First-principles data

r²SCAN run on Ru₃Mn₃MgAs₄ in P6̄m2 finished: plasma frequency = 2.78 eV, rms Fermi velocity = 3.75 ×10⁵ m/s, resistivity times mean free path = 25.6 ×10⁻¹⁶ Ω m², lowest plasma frequency = 1.98 eV, highest plasma frequency = 3.91 eV, resistivity times mean free path along best axis = 13.7 ×10⁻¹⁶ Ω m²